Calculated properties

formula	case	theory	remark	transition level above valence band of amorphous Si3N4 (+1/0) [eV]	transition level above valence band of amorphous Si3N4 (0/-1) [eV]
N vacancy with added S near the SiO2/Si3N4 interface	1.1 Å into the a-SiO2 from interface 1	TASK	one site in one model; a metastable level in HSE06; the same calculation in HSE06 missed its lab check	2.42	2.31